| formula | symmetry | functional | remark | result |
|---|---|---|---|---|
| FeCo3B4 | Pm | DFT (r2SCAN) | the magnetic order is undecided | highest magnetic moment on any atom 1.67 μ_B; μ_0M 0.20 T; abs((N_↑ − N_↓)/(N_↑ + N_↓)) at E_F 52 %; energy change from FM to the most stable non-FM ordering 1 meV per magnetic atom |
| ScMo | Pm-3m | DFT (r2SCAN) | - | highest magnetic moment on any atom 1.36 μ_B; μ_0M 0.00 T; abs((N_↑ − N_↓)/(N_↑ + N_↓)) at E_F 0.00 %; energy change from FM to the most stable non-FM ordering -16 meV per magnetic atom |
| CaLaFeSnO6 | Pc | r2SCAN+U | - | highest magnetic moment on any atom 4.01 μ_B; μ_0M 0.00 T; energy change from FM to the most stable non-FM ordering -20 meV per magnetic atom |
| GdCu3Al2 | Cmmm | DFT (r2SCAN) | - | highest magnetic moment on any atom 7.11 μ_B; μ_0M 0.00 T; abs((N_↑ − N_↓)/(N_↑ + N_↓)) at E_F 0.00 %; energy change from FM to the most stable non-FM ordering -14 meV per magnetic atom |
| Al2VO5 | Cmcm | DFT (r2SCAN) | the magnetic order is undecided | highest magnetic moment on any atom 0.78 μ_B; μ_0M 0.15 T; energy change from FM to the most stable non-FM ordering 0.0 meV per magnetic atom |
| Mn9Co8ZnAl18 | C2/m | DFT (r2SCAN) | - | highest magnetic moment on any atom 2.96 μ_B; μ_0M 0.61 T; abs((N_↑ − N_↓)/(N_↑ + N_↓)) at E_F 10 %; energy change from FM to the most stable non-FM ordering 39 meV per magnetic atom |
| Na8Li9Fe4O16 | P1 | r2SCAN+U | - | highest magnetic moment on any atom 3.69 μ_B; μ_0M 0.00 T; energy change from FM to the most stable non-FM ordering -2 meV per magnetic atom |
| Mg7CoV8O16 | P-1 | hybrid DFT (HSE06) | - | highest magnetic moment on any atom 2.58 μ_B; μ_0M 0.00 T |
| Co14Cu | P4_2/mnm | DFT (r2SCAN) | - | highest magnetic moment on any atom 2.03 μ_B; μ_0M 1.84 T; abs((N_↑ − N_↓)/(N_↑ + N_↓)) at E_F 74 %; energy change from FM to the most stable non-FM ordering 135 meV per magnetic atom |
| BaCrTeO6 | C2 | hybrid DFT (HSE06) | - | highest magnetic moment on any atom 1.67 μ_B; μ_0M 0.00 T; energy change from FM to the most stable non-FM ordering -3 meV per magnetic atom |
| YCr(BO3)2 | R-3 | r2SCAN+rVV10 | the magnetic order is undecided | highest magnetic moment on any atom 2.45 μ_B; μ_0M 0.00 T; energy change from FM to the most stable non-FM ordering 0.0 meV per magnetic atom |
| La4Mg7Ge6 | C2/m | DFT (r2SCAN) | the magnetic order is undecided | highest magnetic moment on any atom 0.13 μ_B; μ_0M 0.03 T; abs((N_↑ − N_↓)/(N_↑ + N_↓)) at E_F 26 % |
| MnGaAl2 | I4/mmm | DFT (r2SCAN) | - | highest magnetic moment on any atom 3.19 μ_B; μ_0M 0.00 T; abs((N_↑ − N_↓)/(N_↑ + N_↓)) at E_F 0.00 %; energy change from FM to the most stable non-FM ordering -95 meV per magnetic atom |
| BiIrO4 | P2_1/c | DFT (r2SCAN) | the magnetic order is undecided | highest magnetic moment on any atom 0.41 μ_B; μ_0M 0.00 T; abs((N_↑ − N_↓)/(N_↑ + N_↓)) at E_F 0.00 %; energy change from FM to the most stable non-FM ordering -4 meV per magnetic atom |
| Ti7O13 | P-1 | r2SCAN+U | the magnetic order is undecided | highest magnetic moment on any atom 0.58 μ_B; μ_0M 0.05 T; energy change from FM to the most stable non-FM ordering -3 meV per magnetic atom |
| Pb7BiZr8O24 | P1 | B3LYP | the magnetic order is undecided | highest magnetic moment on any atom 0.13 μ_B; μ_0M 0.02 T |